A sheet of SnS2 was studied in LDA, where its VBM depth below vacuum equals 6.80 eV.

Within PET-MAD-S 1.6+D3(BJ) (machine-learned potential), Sb₄SSeTe₄ (space group Cm) is found to have a bulk modulus K of 33 GPa.

Within SCAN, Zn substituting for Ge (next to 2 Ir and 2 Pd) in La2Pd3IrGe4 (space group P4mm) (12.5% Zn) is found to have a N(E) within ~0.4 eV of EF of 0.591 states/eV per atom.

A sheet of 3R-NbS2 (space group R3m) (1 layer) was studied in r2SCAN+D3(BJ), where its formation energy from the elements equals -1.18 eV per atom.

Within PBEsol, the (101) face of Sc₂Ba₃O₆ (space group I4/mmm) (film 8.1 angstroms in thickness) is found to have an electron affinity (EA) of 1.43 eV.

Within PBE, the (001) surface of TiAl2 (space group I41/amd) (6.0 Å film) is found to have an E_vac − EF of 3.99 eV.

The (001) face of CrB (space group Cmcm) (film 5.8 angstroms in thickness) was studied in WC (remark: doubtful), where its N(E) within ~0.2 eV of EF equals 0.955 states/eV per atom.

A sheet of As2Te3 (space group C2/m) (3 layers) was studied in PBE+D3(BJ), where its VBM depth below vacuum equals 4.70 eV.

Within PBE, NiCoW₂ (space group Pmmm) is found to have a V/N of 13.3 A^3/atom.

A neutral Si-on-C antisite (site 3 of 3) in GeSi3C3Sn (space group P3m1) (32-atom cell, from the pure elements) was studied in PBEsol, where its E_f equals 1.42 eV.

Within r2SCAN+SOC, the (11-20) surface of Pb2CGe (space group R3m) (8.2 Å film) is found to have a computed band gap Eg of 0.00 eV.

The (001) surface of Sc2AlN3 (space group Cmcm) (4.3 Å film) was studied in PET-OMat-S (machine-learned potential), where its specific surface energy equals 0.98 J/m2.

Within PET-OMat-S (machine-learned potential), substitutional boron on the carbon site (B_C) in TiHf₂CN₂ (space group P3m1) (site fraction 1/4) is found to have an energy of substitution of 0.84 eV.

In the lab, TaSi2 (P6222) shows a work function of 4.71 eV (298 K). The (0001) surface of C40 TaSi2 (space group P6422) (6.6 Å film) was studied in PBEsol, where its E_vac − EF equals 4.28 eV.

CV₂ (space group P3̄m1) was studied in PBEsol, where its N(E) within ~0.4 eV of EF equals 0.615 states/eV per atom.

Within r2SCAN, the (11-20) surface of Re3N (space group P-6m2) (4.2 Å film) is found to have an E_vac − EF of 4.51 eV.

Within SevenNet-0+D3(BJ) (machine-learned potential), GaInSSe (space group R3m) is found to have a softest optical mode frequency at q = 0 (negative if unstable) of 33.61 cm^-1.

Within r2SCAN, a neutral vacant tungsten site (Va_W) in CrMoW₂N₄ (space group P3̄m1) (32-atom supercell, elemental reference states) (remark: doubtful) is found to have an E_f of -1.27 eV.

Within PBE, ordered MgSe₀.₅S₀.₅ (space group P4/mmm) is found to have a computed band gap Eg of 2.13 eV.

Substitutional bismuth on the silicon site (Bi_Si) in FeB-type TiSi (space group Pnma) (site fraction 1/16) was studied in PBE, where its energy of substitution equals 3.28 eV.

Within r2SCAN, a neutral vacant magnesium site (Va_Mg) (site 2 of 4) in CdZnMg₄O₆ (space group Pm) (24-site supercell) is found to have a mean radial displacement of the defect's first coordination shell (positive outward) of 0.136 Å and a largest displacement magnitude among host-lattice atoms of 0.183 Å.

Neutral tellurium on the selenium site (Te_Se) (site 2 of 4) in Sb₆Se₄Te₅ (space group P1) (30-atom supercell, elemental reference states) was studied in PBE+D3(BJ), where its E_f equals 0.34 eV.

Within rSCAN, substitutional magnesium on the gallium site (Mg_Ga) in zinc-blende GaP (doped with 25% magnesium) (remark: doubtful) is found to have a net spin magnetisation per cell of 0.312 μB and a largest local spin magnetic moment μ_spin of 0.038 μB.

Within LDA, HfZrV2H8 (space group R-3m) (remark: doubtful: it includes the strain energy of another functional's geometry) is found to have an alloy formation enthalpy from the R3̄m parent compounds ZrVH₄ and HfVH₄ of 0.111 meV atom⁻¹.